* 1:2 ordered perovskite Ta2MgBa3O9: r2SCAN meta-GGA Ba-projected ⟨ωph⟩ 111 1/cm, Mg-projected ⟨ωph⟩ 304 1/cm, Ta-projected ⟨ωph⟩ 183 1/cm, O-projected ⟨ωph⟩ 407 1/cm
* NbLuSr2O6 (P21/c), free carriers (electrons): HSE06 with spin–orbit coupling Seebeck coefficient at 600 K and a carrier concentration of 1e+18 cm⁻³ -698 μV/K, Seebeck coefficient at 600 K and a carrier concentration of 1e+19 cm⁻³ -501 μV/K, Seebeck coefficient at 600 K and a carrier concentration of 1e+20 cm⁻³ -315 μV/K, Seebeck coefficient at 600 K and a carrier concentration of 1e+21 cm⁻³ -152 μV/K
* WTeO6 (R-3), for T = 300 K: r2SCAN meta-GGA lattice thermal conductivity κL 28 W/m·K, lattice thermal conductivity without isotope scattering 28 W/m·K, lattice contribution to the thermal conductivity with 100 nm grains 17 W/m·K, phonon thermal diffusivity 11 mm²/s, isochoric heat capacity Cv 2.46 MJ/(m³ K), Cv-weighted anharmonic phonon linewidth as % of frequency 1.2
* α-HIO3, p-type carriers: r2SCAN with spin–orbit coupling Seebeck coefficient at 600 K and a carrier concentration of 1e+18 cm⁻³ 770 μV/K, Seebeck coefficient at 600 K and a carrier concentration of 1e+19 cm⁻³ 572 μV/K, Seebeck coefficient at 600 K and a carrier concentration of 1e+20 cm⁻³ 374 μV/K, Seebeck coefficient at 600 K and a carrier concentration of 1e+21 cm⁻³ 183 μV/K
* Ba6Te5Se (C2/m): r2SCAN and r2SCAN+rVV10 highest LO frequency of the IR-active modes 147 1/cm
* La2Mo2O9 (P1), electrons: HSE06 with spin–orbit coupling (remark: The electrons are so heavy that they may hop rather than move in bands, which the calculation assumes) Seebeck coefficient at 300 K and a carrier concentration of 1e+18 cm⁻³ -694 μV/K, Seebeck coefficient at 300 K and a carrier concentration of 1e+19 cm⁻³ -496 μV/K, Seebeck coefficient at 300 K and a carrier concentration of 1e+20 cm⁻³ -298 μV/K, Seebeck coefficient at 300 K and a carrier concentration of 1e+21 cm⁻³ -102 μV/K
* ZnC2O4N4H6 (Pc), free carriers (electrons): HSE06 with spin–orbit coupling Seebeck coefficient at 900 K and a carrier concentration of 1e+18 cm⁻³ -722 μV/K, Seebeck coefficient at 900 K and a carrier concentration of 1e+19 cm⁻³ -524 μV/K, Seebeck coefficient at 900 K and a carrier concentration of 1e+20 cm⁻³ -327 μV/K, Seebeck coefficient at 900 K and a carrier concentration of 1e+21 cm⁻³ -141 μV/K
* SnCu4P10 (R3m), for T = 300 K: r2SCAN meta-GGA lattice thermal conductivity κL 2.5 W/m·K, lattice thermal conductivity without isotope scattering 2.6 W/m·K, lattice contribution to the thermal conductivity with 100 nm grains 2.0 W/m·K, phonon thermal diffusivity 1.3 mm²/s, isochoric heat capacity Cv 1.95 MJ/(m³ K), Cv-weighted anharmonic phonon linewidth as % of frequency 2.0